DFT results

DFT (PBEsol) gives tetragonal LaMo2Si2C (space group P4/mmm) an elastic tensor component C33 of 300.7 GPa, an elastic tensor component C44 of 96.58 GPa, a Poisson's ratio (Hill) of 0.249, a polycrystalline longitudinal sound velocity of 6.866 km s⁻¹, a transverse sound velocity vt of the polycrystalline aggregate of 3.970 km s⁻¹ and a ΘD (elastic) of 520.6 K. DFT (PBEsol) gives LiSrRhF6 (space group P312) an elastic tensor component C33 of 85.52 GPa, an elastic tensor component C44 of 36.67 GPa, a Poisson's ratio (Hill) of 0.330, a polycrystalline longitudinal sound velocity of 4.666 km s⁻¹, a transverse sound velocity vt of the polycrystalline aggregate of 2.351 km s⁻¹ and a ΘD (elastic) of 327.5 K. DFT (PBEsol) predicts that tetragonal Sr2CdO3 (space group I4/mmm) has an elastic tensor component C33 of 192.6 GPa, an elastic tensor component C44 of 51.41 GPa, a Poisson's ratio (Hill) of 0.264, a polycrystalline longitudinal sound velocity of 5.418 km s⁻¹, a transverse sound velocity vt of the polycrystalline aggregate of 3.068 km s⁻¹ and a ΘD (elastic) of 406.2 K. DFT (PBEsol) gives tetragonal LuMo5 (space group P4/mmm) an elastic tensor component C33 of 287.3 GPa, an elastic tensor component C44 of 82.94 GPa, a Poisson's ratio (Hill) of 0.293, a polycrystalline longitudinal sound velocity of 5.386 km s⁻¹, a transverse sound velocity vt of the polycrystalline aggregate of 2.916 km s⁻¹ and a ΘD (elastic) of 380.1 K. DFT (PBEsol) gives tetragonal YIrGa5 (space group P4/mmm) an elastic tensor component C33 of 175.9 GPa, an elastic tensor component C44 of 51.64 GPa, a Poisson's ratio (Hill) of 0.288, a polycrystalline longitudinal sound velocity of 4.490 km s⁻¹, a transverse sound velocity vt of the polycrystalline aggregate of 2.450 km s⁻¹ and a ΘD (elastic) of 311.7 K. DFT (PBEsol) predicts that hexagonal WS2O (space group P6/mmm) has an elastic tensor component C33 of 403.6 GPa, an elastic tensor component C44 of 34.06 GPa, a frequency of the highest optical mode at Γ in the computed cell of 587.4 cm⁻¹, a Poisson's ratio (Hill) of 0.242, a polycrystalline longitudinal sound velocity of 6.231 km s⁻¹ and a transverse sound velocity vt of the polycrystalline aggregate of 3.635 km s⁻¹. GFN1-xTB (tight binding) predicts that CSi9 (space group I-4) has an elastic tensor component C33 of 156.0 GPa, an elastic tensor component C44 of 69.95 GPa, a Poisson's ratio (Hill) of 0.277, an empirically predicted hardness HV of 8.238 GPa, a polycrystalline longitudinal sound velocity of 8.807 km s⁻¹ and a transverse sound velocity vt of the polycrystalline aggregate of 4.890 km s⁻¹. DFT (PBEsol) gives tetragonal TiMo5Sb2 (space group P-4m2) an elastic tensor component C33 of 392.6 GPa, an elastic tensor component C44 of 97.51 GPa, a Poisson's ratio (Hill) of 0.292, a polycrystalline longitudinal sound velocity of 6.098 km s⁻¹, a transverse sound velocity vt of the polycrystalline aggregate of 3.304 km s⁻¹ and a ΘD (elastic) of 434.0 K. DFT (PBEsol) gives Ta4Co3 (space group P6/mmm) an elastic tensor component C33 of 493.9 GPa, an elastic tensor component C44 of 92.28 GPa, a Poisson's ratio (Hill) of 0.273, a polycrystalline longitudinal sound velocity of 5.288 km s⁻¹, a transverse sound velocity vt of the polycrystalline aggregate of 2.956 km s⁻¹ and a ΘD (elastic) of 404.9 K. HSE06 hybrid DFT gives hexagonal Sc3CoAl3Si2 (space group P-62m) an elastic tensor component C33 of 221.1 GPa, an elastic tensor component C44 of 116.2 GPa, a frequency of the highest optical mode at Γ in the computed cell of 388.3 cm⁻¹, a Poisson's ratio (Hill) of 0.181, a polycrystalline longitudinal sound velocity of 8.039 km s⁻¹ and a transverse sound velocity vt of the polycrystalline aggregate of 5.019 km s⁻¹. DFT (PBEsol) predicts that tetragonal MgLaPd2 (space group P4/mmm) has an elastic tensor component C33 of 162.7 GPa, an elastic tensor component C44 of 21.69 GPa, an isotropically averaged Drude plasma energy of 5.040 eV, an in-plane Drude plasma frequency of 4.724 eV, an intraband plasma frequency ωp (E ∥ c) of 5.619 eV and a ρ0λ averaged over transport directions of 12.61 10⁻¹⁶ Ω m². DFT (PBEsol) gives hexagonal Y3PdZn3Si2 (space group P-62m) an elastic tensor component C33 of 147.3 GPa, an elastic tensor component C44 of 83.09 GPa, a Poisson's ratio (Hill) of 0.278, a polycrystalline longitudinal sound velocity of 5.088 km s⁻¹, a transverse sound velocity vt of the polycrystalline aggregate of 2.821 km s⁻¹ and a ΘD (elastic) of 353.2 K. HSE06 hybrid DFT gives tetragonal Mg4IrCu (space group I422) an elastic tensor component C33 of 136.8 GPa, an elastic tensor component C44 of 43.56 GPa, a Poisson's ratio (Hill) of 0.244, a polycrystalline longitudinal sound velocity of 4.822 km s⁻¹, a transverse sound velocity vt of the polycrystalline aggregate of 2.805 km s⁻¹ and a ΘD (elastic) of 352.3 K. DFT (PBEsol) gives tetragonal ZrSnTe (space group P4/nmm) an elastic tensor component C33 of 185.9 GPa, an elastic tensor component C44 of 59.00 GPa, a Poisson's ratio (Hill) of 0.236, a polycrystalline longitudinal sound velocity of 4.680 km s⁻¹, a transverse sound velocity vt of the polycrystalline aggregate of 2.750 km s⁻¹ and a ΘD (elastic) of 316.0 K. DFT (PBEsol) gives Ti5Ir3 (space group P4/mmm) an elastic tensor component C33 of 261.6 GPa, an elastic tensor component C44 of 116.6 GPa and a Poisson's ratio (Hill) of 0.356. HSE06 hybrid DFT gives MgSc2CAs (space group P4/mmm) an elastic tensor component C33 of 211.6 GPa, an elastic tensor component C44 of 71.47 GPa, a Poisson's ratio (Hill) of 0.193, a polycrystalline longitudinal sound velocity of 7.283 km s⁻¹, a transverse sound velocity vt of the polycrystalline aggregate of 4.493 km s⁻¹ and a ΘD (elastic) of 576.5 K. HSE06 hybrid DFT gives rhombohedral Ta3Mn2 (space group R-3m) an elastic tensor component C33 of 364.2 GPa, an elastic tensor component C44 of 133.0 GPa, a Poisson's ratio (Hill) of 0.281, a polycrystalline longitudinal sound velocity of 5.160 km s⁻¹, a transverse sound velocity vt of the polycrystalline aggregate of 2.848 km s⁻¹ and a ΘD (elastic) of 382.1 K. DFT (PBEsol) predicts that trigonal ordered InP0.75As0.25 (space group P3m1) has an elastic tensor component C33 of 124.5 GPa, an elastic tensor component C44 of 24.83 GPa, a Poisson's ratio (Hill) of 0.295, an empirically predicted hardness HV of 4.559 GPa, a polycrystalline longitudinal sound velocity of 4.561 km s⁻¹ and a transverse sound velocity vt of the polycrystalline aggregate of 2.458 km s⁻¹. DFT (PBEsol) predicts that tetragonal YHfZn4 (space group P4/mmm) has an elastic tensor component C33 of 132.5 GPa, an elastic tensor component C44 of 71.63 GPa, an isotropically averaged Drude plasma energy of 5.121 eV, an in-plane Drude plasma frequency of 5.514 eV, an intraband plasma frequency ωp (E ∥ c) of 4.229 eV and a ρ0λ averaged over transport directions of 10.93 10⁻¹⁶ Ω m². DFT (PBEsol) predicts that tetragonal Hf2ZrCuN (space group P4/mmm) has an elastic tensor component C33 of 343.3 GPa, an elastic tensor component C44 of 69.89 GPa, an isotropically averaged Drude plasma energy of 4.210 eV, an in-plane Drude plasma frequency of 4.101 eV, an intraband plasma frequency ωp (E ∥ c) of 4.420 eV and a ρ0λ averaged over transport directions of 13.99 10⁻¹⁶ Ω m². DFT (PBEsol) gives rhombohedral AlIn5N6 (space group R3) an elastic tensor component C33 of 243.4 GPa, an elastic tensor component C44 of 54.82 GPa, a Poisson's ratio (Hill) of 0.312, an empirically predicted hardness HV of 9.331 GPa, a polycrystalline longitudinal sound velocity of 5.889 km s⁻¹ and a transverse sound velocity vt of the polycrystalline aggregate of 3.076 km s⁻¹. HSE06 hybrid DFT gives Mg3Sc2Fe (space group P4/mmm) an elastic tensor component C33 of 60.97 GPa, an elastic tensor component C44 of 52.78 GPa, a Poisson's ratio (Hill) of 0.220, a polycrystalline longitudinal sound velocity of 6.039 km s⁻¹, a transverse sound velocity vt of the polycrystalline aggregate of 3.620 km s⁻¹ and a ΘD (elastic) of 436.4 K. HSE06 hybrid DFT predicts that tetragonal Ba3Lu2O7 (space group I4/mmm) has an elastic tensor component C33 of 170.2 GPa, an elastic tensor component C44 of 29.33 GPa, a Poisson's ratio (Hill) of 0.314, a polycrystalline longitudinal sound velocity of 4.623 km s⁻¹, a transverse sound velocity vt of the polycrystalline aggregate of 2.408 km s⁻¹ and a ΘD (elastic) of 312.7 K. DFT (PBEsol) gives SrAuCuSi2 (space group I-4m2) an elastic tensor component C33 of 177.3 GPa, an elastic tensor component C44 of 62.64 GPa, an isotropically averaged Drude plasma energy of 5.517 eV, an in-plane Drude plasma frequency of 5.202 eV, an intraband plasma frequency ωp (E ∥ c) of 6.098 eV and a ρ0λ averaged over transport directions of 13.50 10⁻¹⁶ Ω m².